With HSE06 on r²SCAN geometries, we obtain for β-phase Ga2O3 (C2/m) at a doping level of 3.2×10²¹ cm⁻³ (Ti substituting for 8.33% of the Ga atoms) (neutral dopant in a periodic supercell, site coordinated by 6 O, undoped r2SCAN lattice parameters, without SOC) (remark: not checked against measurements) a mean energy of the majority-spin Ti d level in the conduction band (above the valence band edge) of 6.32 eV, a bottom of the majority-spin Ti d level in the conduction band (above the valence band edge) of 6.07 eV, a top of the majority-spin Ti d level in the conduction band (above the valence band edge) of 6.62 eV, a filling of the majority-spin Ti d level in the conduction band of 0.0 % and a share on Ti of the majority-spin Ti d level in the conduction band of 79 %.